Simulation summary

Na3AsSe4 in I-43m by PET-OMAD-S (machine-learned potential) → average volume per atom 24 Å^3/atom